PET-MAD-S 1.6 (machine-learned potential) run on tetragonal TlAlAs2 (P4/mmm, No. 123) (remark: without LO-TO splitting) finished: highest zone-center phonon frequency = 249 cm⁻¹
BLYP run on Ta2NbN3 (Ima2) finished: density of states within about 0.4 eV of the Fermi level = 0.114 states/eV per atom
LDA run on trigonal HgZn3S2Se2 (P3m1, No. 156) finished: bulk modulus = 72 GPa
PBEsol run on tetragonal YAu2Si2 (I4/mmm, No. 139) finished: density = 9.948 g/cm³, mean distance to the nearest neighbour = 2.563 Å, lattice constant a = 4.214 Å, lattice constant c = 10.13 Å, mean distance from the Au site to its 4 nearest neighbours = 2.524 Å [experiment: a = 4.23, c = 10.18 Å (ThCr2Si2 type, X-ray powder diffraction)]